First-principles data

the gas-phase reaction B(NEtMe)3 → BH(NEtMe)2 + MeN=CHMe was studied in ωB97M-V//PBE0-D3(BJ) (remark: not checked against measurements), where its activation enthalpy at 298 K (one step) equals 283.4 kJ/mol, its Gibbs energy of activation at 298 K and 1 bar (one step) equals 280 kJ/mol, its Gibbs energy of activation at 500 K and 1 bar (one step) equals 277 kJ/mol and its Gibbs energy of activation at 700 K and 1 bar (one step) equals 275 kJ/mol.
Within rev-vdW-DF2 on r2SCAN+rVV10 geometries, the reaction Si-O + HF → Si-F + H-O of one molecule with one Si-O bond in SiOₓ (amorphous, x = 1.75, cell formula Si40O70) (cleavage of one 1.65 Å bond selected for a low-lying TS, attacked Si coordinated to 3 O and 1 Si, departing O to 2 Si, bond angle 135° at that O) (remark: not checked against measurements; the glass is a bond-switching model) is found to have an energy of the molecule beside the bond before it reacts (relative to the free gas and the empty glass) of -0.39 eV.
Within HSE06 (partly with r2SCAN force constants) + T-matrix and Boltzmann transport, Ta_Al in AlN (charge state +2, free-carrier scattering neglected, defect concentration 1 × 10²⁰ cm⁻³) (remark: the same calculation in r2SCAN missed its lab check on dopants that give free carriers; the defect's scattering is probably a little low) is found to have a mean phonon-defect scattering rate from the force-constant change alone (2 THz) of 0.38 ns⁻¹, a mean phonon-defect scattering rate from the force-constant change alone (3 THz) of 2.1 ns⁻¹, a mean phonon-defect scattering rate from the force-constant change alone (4 THz) of 6.8 ns⁻¹, a mean phonon-defect scattering rate from the force-constant change alone (6 THz) of 43 ns⁻¹, a mean phonon-defect scattering rate from the force-constant change alone (8 THz) of 55 ns⁻¹ and a mean phonon-defect scattering rate from the force-constant change alone (12 THz) of 59 ns⁻¹.
Within r2SCAN-D4//ωB97X-D3(BJ), the bimolecular oxidative-addition reaction between Ni(CO)3(g) and H2(g) producing NiH2(CO)3(g) (remark: the same calculation in ωB97M-V missed its lab check on transition metals' reaction enthalpies; a species has a lower, rearranged form; the path may end in a higher isomer of the product) is found to have a reaction enthalpy at 298 K of 45.4 kJ/mol.